Computed values

crystal  space group  case  theory  remark  result
dried amorphous SiO2, with strained, exposed Si and 1.4 free OH per nm²  -  N atom (in C8H24N4Ta; bonded to 2 C and Ta; accepting an H bond from O; one of 4 alike) of reacted Ta(NMe2)5 (split into C8H24N4Ta (on O) and C2H6N (on Si)), coverage 0.69 per nm²  PBEsol ΔSCF on r2SCAN+rVV10 geometries  not checked against measurements; one small patch, and a learned potential made the glass; the surface is metastable, as it has a lower form; other products may be lower  ΔBE(N 1s) referenced to N with 2 C neighbors and one Ta neighbor in gaseous Ta(NMe2)5, 5-atom average 0.57 eV
sphalerite-structure BeO:Zn (25 at.% of cations)  -  relaxed lattice parameters and positions (zero stress), one Be₃₆Zn₁₂O₄₈ SQS, no configurational averaging  HSE06 on r2SCAN+rVV10 geometries  not checked against measurements  energy difference from the wurtzite phase, E − E_wurtzite 20.5 meV per formula unit
(0001) face of 4H-SiC with each surface silicon capped by a single OH group  -  band of the bend of OH bonded to Si (5 modes per cell) at the reacting site after the step O-H* + MoO2Cl2 → O-MoO2Cl* + HCl, 1.0 nm² surface cell  rev-vdW-DF2  not checked against measurements; an idealized termination; the product may have lower forms  IIR per cell (E ⊥ surface) 59 km/mol
bixbyite In₂O₃  -  Ru(In) center, 6-fold O-coordinated In site, mean distance 2.18 Å, total magnetic moment 2 μB for q = +1 and 1 μB for q = 0  DD-r2SCAN  the carrier changes its orbital on the way; a real capture probably passes through an excited state; the host also self-traps holes; such barriers missed their lab check, and real ones can be far lower  Marcus-theory energy barrier to hole capture, initial charge 0 1.51 eV
cation-terminated In₀.₅Ga₀.₅As(001)/Al₂O₃ heterostructure  -  Al atom (bonded to 4 O at 1.69 to 1.97 Å; 2.8 Å from the defect's centre; 3.4 Å into the amorphous Al2O3 from the interface) at an O vacancy (charge +2; 0.8 Å into the amorphous Al2O3 from the interface) in a stack  PBEsol ΔSCF on HSE06 geometries  atoms' shifts narrowly missed their lab check; one small model of the interface; the alloy is an ordered stand-in; atoms move off their sites; the frozen core made Al's shifts 12% off in test molecules  defect-induced shift in the Al 2p binding energy of the same atom 0.91 eV; initial-state component of the Al 2p CLS vs. the same atom in the defect-free cell 0.69 eV; final-state contribution to the Al 2p core-level shift relative to the same atom without the defect 0.22 eV
the reaction 5 Ti(N(CH3)2)4(g) + 3 Si2H6(g) → Ti5Si3(s) + 20 CH3NCH2(g) + 13 H2(g) + 3 SiH4(g)  -  -  ωB97M(2) with measured sublimation enthalpies and rev-vdW-DF2's formation energy of the solid  the same calculation in ωB97M-V missed its lab check  ΔH_298K for the reaction 21.54 eV
Mg₃CdTe₄  P4̄3m  Bᵢ center, ordered alloy, elemental reference states for all atomic chemical potentials  DFT-HSE06  a lower state may be missing; not checked against measurements  energy of defect formation with the Fermi level at the gap centre 4.35 eV; energetically most favorable charge state, Fermi level halfway between VBM and CBM 1 e; formation energy in the +3 charge state with the Fermi level at the valence band maximum 1.15 eV; formation energy in the +1 charge state with the Fermi level at the valence band maximum 2.98 eV; formation energy in the 0 charge state with the Fermi level at the valence band maximum 4.73 eV; formation energy in the -1 charge state with the Fermi level at the valence band maximum 6.91 eV
bare TiN(100)  -  Hf atom (bonded to 4 N, and to N of the surface) of intact adsorbed Hf(NEtMe)4, coverage 0.56 per nm²  PBEsol ΔSCF on r2SCAN+rVV10 geometries  not checked against measurements; less sure for a transition metal in a compound  core-level Hf 4f7/2 binding-energy shift (relative to Hf bonded to 4 N in gaseous Hf(NEtMe)4, after adding the adsorbate-free surface's work function) -1.13 eV
F₂ on fluorinated r-TiO₂(110) with terminal and bridging F densities of 5.2 and 5.2 nm⁻²  -  0.87 intact molecules per nm²  HSE06-D3//r2SCAN+rVV10  not checked against measurements; depends on the slab's thickness; the surface is metastable, as it has a lower form; at best metastable, as a reacted form is lower in r2SCAN+rVV10  adsorption energy (negative if bound) -0.08 eV
gas-phase reaction RuF₅ + HI → RuF₄I + HF  -  -  ωB97M-V//ωB97X-D3(BJ)  this method missed its lab check on activation energies  quartet-path enthalpy barrier at 298 K measured from the separated reactants -51.2 kJ/mol
amorphous Si₄₂C₁₀O₆₄ cell representing H-free SiOC with 9 at.% C  -  reaction Si-C + HBr → Si-Br + H-C of one molecule with one Si-C bond, at one 1.97 Å bond picked for a low product, with the attacked Si bonded to 3 O and 1 C, and the leaving C to 4 Si at angles of 100°, 110° and 111° to the bond, before the molecule comes  r2SCAN+rVV10  the glass is a bond-switching model  Bader charge on the attacked Si atom 3.12 e; Bader charge of the leaving carbon -2.72 e
TiSi₂  Cmcm  bound Br–vacancy pair, with the vacancy on the Si site,, lowest-energy Si site  RPBE on rescaled r2SCAN geometries  not checked against measurements; the lowest interstitial has a host atom off its site, which may take a high barrier to reach; includes the vacancy's move to another kind of site  common logarithm of the vacancy content per matrix atom that puts half of the Br in Br–vacancy complexes at 100 °C -63.5; common logarithm of the vacancy content per matrix atom that puts half of the Br in Br–vacancy complexes at 400 °C -35.2; common logarithm of the vacancy content per matrix atom that puts half of the Br in Br–vacancy complexes at 800 °C -22.1